Calculated properties

- am-InGaZnO4, O atom (of a hydroxyl; neighbours Zn at 2.03 Å (which has 4 O), In at 2.19 Å (5 O), Zn at 2.42 Å (5 O); H at 0.977 Å; 0.98 Å from the defect) at interstitial H (charge +1; as a hydroxyl; nearest metals Ga at 2.3 Å, Zn at 2.5 Å, Zn at 2.5 Å, In at 2.6 Å and Zn at 2.7 Å), spectrum broadened by 1 eV, photon energies calibrated using the experimental ZnO peak: LAK with a full core hole on r2SCAN geometries (remark: such values missed their lab check; a learned potential made the glass) onset of the O K-edge absorption (where the cross-section reaches 0.25 Mb) 533.32 eV, centroid of the O K-edge absorption (over 528 to 548 eV) 539.06 eV, peak energy of the O K-edge absorption (1st of 2 peaks) 536.0 eV, peak energy of the O K-edge absorption (2nd of 2 peaks) 538.5 eV